Computed values

HSE06 ΔSCF on r²SCAN+rVV10 geometries gives a surface Al atom (bonded to F and 3 O, and to C of the adsorbate; 1.4 Å below the adsorbate-free surface's top heavy atom) beside intact adsorbed AlEt3 on amorphous Al2O3 with 7.2 F per nm² (coverage 0.90 per nm²) (remark: its lab check passed, but had no case like this; one small patch, and a learned potential made the glass; the surface is metastable, as it has a lower form; partly dissociated, with a bond stretched by over 18%; its calibration, in a metal, may not carry over; a bond of the surface opens) a BE(Al 2p3/2) relative to E_vac of the surface prior to adsorption (single-line experimental calibration) of 80.86 eV.